DFT results

LDA gives Cd_Al in ordered In₀.₅Al₀.₅Sb [R3m] (substituted fraction x = 1/7) a theoretical widest gap near the Fermi level of 0.213 eV and a theoretical gap between filled and empty levels of 0.000 eV.